Calculated properties

[r²SCAN+rVV10] NaBiZnCl6 (P-31c): field gradient Vzz (Cl) = -9.82 ×10²¹ V/m², field gradient's asymmetry (Cl) = 0.37, quadrupole coupling size (Cl) = 19.4 MHz, highest NQR line (Cl) = 9.92 MHz
[r²SCAN+U] K2Fe(TeO4)2·2H2O (P-1, #2): electron density of states mass = 0.64 m_e, effective density of conduction states at 300 K = 1.3e+19 per cm³, distance to the next conduction band of its spin = 0.96 eV, hole density of states mass = 25 m_e, effective density of valence states at 300 K = 3.1e+21 per cm³, distance to the next valence band of its spin = 1.34 eV